Simulation summary

formula & symmetry & functional & result \\
\hline
BiBa2SbO2Te3 & Cm & MACE-MPA-0 (machine-learned potential) & V/N 30.9 Å³/atom \\
AlIn5P4As2 & P3m1 & MS0 & conduction-band effective mass 0.07 mₑ \\